{"formula": "monoclinic B4Cr3Mo", "sg": "No. 8", "xc": "PET-OMat-S (machine-learned potential)", "transverse speed of sound in a polycrystal [km/s]": 5.182, "elastic Debye temperature [K]": 823.0}
{"formula": "monoclinic ordered In0.4Ga0.6P0.4Sb0.6 (010) surface", "sg": "No. 8", "case": "4.2 Å thick layer", "xc": "HSE06 hybrid DFT", "surface energy [J/m2]": 0.4}
{"formula": "rhombohedral C3Ga2Ta5", "sg": "No. 166", "case": "substitutional Si on the Ga site, substituted fraction x = 1/8", "xc": "PET-OMat-S (machine-learned potential)", "substitution energy [eV]": 0.1}
{"formula": "TiMoAl6", "sg": "P4/mmm", "case": "neutral Al-on-Mo antisite, 32-atom cell", "xc": "DFT-LDA", "density of states within about 0.4 eV of the Fermi level [states/eV per atom]": 0.373}
{"formula": "B2Co2Gd", "case": "(101) thin film, around 10 Å in thickness", "xc": "DFT (PBEsol)", "work function [eV]": 4.9}
{"formula": "monoclinic ordered PtS0.5SeTe0.5", "sg": "No. 8", "case": "substitutional Sb on the Te site (site 2 of 2), 25% Sb doping", "xc": "rVV10", "density of states within about 0.4 eV of the Fermi level [states/eV per atom]": 0.273}
{"formula": "CoAl6", "sg": "Fmmm", "xc": "r2SCAN meta-GGA", "lattice constant a [Å]": 3.920, "lattice constant b [Å]": 3.924, "lattice constant c [Å]": 26.54, "density [g/cm³]": 3.592, "mean distance to the nearest neighbour [Å]": 2.635, "mean distance from Co to its 12 nearest neighbours [Å]": 2.558}
{"formula": "Ni8In2Bi", "sg": "P4/mmm", "case": "neutral Ni vacancy (site 3 of 3), 44-atom cell, from the pure elements", "xc": "r2SCAN meta-GGA", "defect formation energy [eV]": 0.4}
{"formula": "trigonal HfNTi (11-20) surface", "sg": "No. 156", "case": "6.2 Å thick layer", "xc": "r2SCAN+SOC", "remark": "doubtful: it includes the strain energy of another functional's geometry", "surface energy [J/m2]": 2.4}
{"formula": "MgCu2SiSe4", "sg": "Pmn21", "case": "Re substituting for Si, 1 in 4", "xc": "r2SCAN meta-GGA", "net spin moment of the cell [μB]": 1, "largest spin moment on one atom [μB]": 0.554}
{"formula": "Hf2TiGa2", "sg": "P4/mbm", "case": "(100) surface, 10.4 Å film", "xc": "r2SCAN+D3(BJ)-ATM", "work function [eV]": 4.0}
{"formula": "tetragonal ScSnSr (100) surface", "sg": "No. 129", "case": "9.5 Å thick layer", "xc": "HSE06 hybrid DFT", "electron affinity [eV]": 2.9}